Simulation summary

crystal  space group  system  theory  remark  formation energy relative to that of O's most stable site (extreme Al-rich limit, where a native defect costs no energy) [eV]  formation energy relative to that of O's most stable site (extreme Mo-rich limit, where a native defect costs no energy) [eV]  formation energy relative to that of O's most stable site (chemical potentials midway between their two extremes) [eV]
Al5Mo  R-3c  interstitial O next to a vacancy of Al, vacancy on the 18e Al site  r2SCAN  not checked against measurements  0.82  0.27  0.55